Computed values

AlAsO3 (space group R-3, No. 148), species: H2O O2 / r2SCAN+rVV10 / exothermicity of the H2O uptake reaction: 1.03 eV per molecule / first-step H2O uptake by mass: 6.0 % / exothermicity of the O2 uptake reaction: 3.51 eV per molecule / first-step O2 uptake by mass: 10.7 %
Cs2CoO3 (space group C2/m, No. 12), species: H2O / r2SCAN+U / exothermicity of the H2O uptake reaction: 1.09 eV per molecule / first-step H2O uptake by mass: 10.6 %
Cs2RbCoF6 (space group Fm-3m), species: H2O / r2SCAN+U / exothermicity of the H2O uptake reaction: 0.64 eV per molecule / first-step H2O uptake by mass: 0.0 %
Si3Br2Cl5 (space group P-1, No. 2), species: H2O / r2SCAN+D4 / exothermicity of the H2O uptake reaction: 2.20 eV per molecule / first-step H2O uptake by mass: 2.1 %
K2NaInP2 (space group Ibam), species: H2O, start: crystal / r2SCAN+rVV10 / exothermicity of the H2O uptake reaction: 1.74 eV per molecule / first-step H2O uptake by mass: 6.5 %
thiospinel MgCr2S4, species: H2O / r2SCAN+rVV10 / exothermicity of the H2O uptake reaction: 0.87 eV per molecule / first-step H2O uptake by mass: 14.0 %